Calculated properties

When an ordered monolayer of the amine C4H11N (R-NH2 → RNH2*, R = butyl) on uncoated θ-TaN(0001) whose outermost layer is Ta is calculated with optB88-vdW on rev-vdW-DF2 geometries (remark: this kind of calculation missed its lab check), the packing density with the lowest energy per molecule among 3.84, 4.48 and 5.38 is 3.84 molecules/nm². We ran BEEF-vdW on rev-vdW-DF2 geometries on an ordered monolayer of the amine C6H7N (R-NH2 → RNH2*, R = phenyl) on bare monoclinic ZrO2(001) substrate (remark: this kind of calculation missed its lab check; at one density or more, includes a rearrangement of the surface) and found that its energetically most favourable coverage on a per-molecule basis, of 2.48 and 3.73 is 2.48 molecules/nm². We ran rev-vdW-DF2 on an ordered monolayer of the thiol C7H8S (R-SH → RS* + ½ H2, R = benzyl) on clean NiAl(110) (remark: this kind of calculation missed its lab check) and found that its energetically most favourable coverage on a per-molecule basis, of 3.46 and 4.33 is 4.33 molecules/nm². When an ordered monolayer of the sulfonic acid C8H18O3S (R-SO3H → RSO3* + H*, R = octyl, H* on a surface anion) on bare α-Al2O3(1-102) is calculated with r²SCAN+rVV10 on rev-vdW-DF2 geometries (remark: this kind of calculation missed its lab check), the energetically most favourable coverage on a per-molecule basis, of 2.74 and 4.11 is 4.11 molecules/nm². We ran rev-vdW-DF2 on an ordered monolayer of the carboxylic acid C13H23F3O2 (R-COOH → RCOO* + ½ H2, R = 12,12,12-trifluorododecyl) on clean Cu(100) single-crystal surface (remark: this kind of calculation missed its lab check) and found that its packing density with the lowest energy per molecule among 3.16, 3.94 and 4.51 is 3.94 molecules/nm². When an ordered monolayer of the phosphonic acid C12H27O3P (R-PO(OH)2 → RPO3H* + ½ H2, R = dodecyl) on bare Re(0001) is calculated with BEEF-vdW on rev-vdW-DF2 geometries (remark: this kind of calculation missed its lab check), the packing density with the lowest energy per molecule among 3.81, 4.36 and 5.08 is 4.36 molecules/nm². When an ordered monolayer of the phosphonic acid C11H23O3P (R-PO(OH)2 → RPO3H* + ½ H2, R = undec-10-enyl) on clean Al(111) single-crystal surface is calculated with optB88-vdW on rev-vdW-DF2 geometries (remark: this kind of calculation missed its lab check), the packing density with the lowest energy per molecule among 3.63, 4.15 and 4.84 is 3.63 molecules/nm². When an ordered monolayer of the phosphonic acid C6H6F9O3P (R-PO(OH)2 → RPO3H* + ½ H2, R = 1H,1H,2H,2H-perfluorohexyl) on bare RuAl(110) is calculated with BEEF-vdW on rev-vdW-DF2 geometries (remark: this kind of calculation missed its lab check; r2SCAN+rVV10's magnetism here may be an artefact), the packing density with the lowest energy per molecule among 2.28, 2.66 and 3.19 is 3.19 molecules/nm². We ran rev-vdW-DF2 on an ordered monolayer of the phosphonic acid C4H11O3P (R-PO(OH)2 → RPO3H* + ½ H2, R = butyl) on bare CoSi2(111), ending in a Si-Co-Si trilayer (remark: this kind of calculation missed its lab check; at one density or more, a packing that reacted further is lower, so the layer may not last; at one density or more, a proton has passed between the heads, so the equation gives their average form; at one density or more, includes a rearrangement of the surface) and found that its energetically most favourable coverage on a per-molecule basis, of 3.28 and 4.1 is 4.10 molecules/nm². We ran BEEF-vdW on rev-vdW-DF2 geometries on an ordered monolayer of the carboxylic acid C7H6O2 (R-COOH → RCOO* + H*, R = phenyl, H* on a surface anion) on bare tetragonal SrTiO3(001), SrO-ended (remark: this kind of calculation missed its lab check) and found that its packing density with the lowest energy per molecule among 2.2, 3.3 and 4.95 is 2.20 molecules/nm². When an ordered monolayer of C6H6O (R-OH → RO* + ½ H2, R = phenyl) on clean Rh(111) single-crystal surface is calculated with rev-vdW-DF2 (remark: this kind of calculation missed its lab check; at one density or more, a ring has leant over, and binds through its carbons), the packing density with the lowest energy per molecule among 3.22, 4.02 and 4.6 is 4.02 molecules/nm². When an ordered monolayer of the phosphonic acid C10H6F17O3P (R-PO(OH)2 → RPO3* + H2, R = 1H,1H,2H,2H-perfluorodecyl) on clean Ta(110) single-crystal surface is calculated with optB88-vdW on rev-vdW-DF2 geometries (remark: this kind of calculation missed its lab check), the packing density with the lowest energy per molecule among 2.61, 3.26 and 3.72 is 3.26 molecules/nm².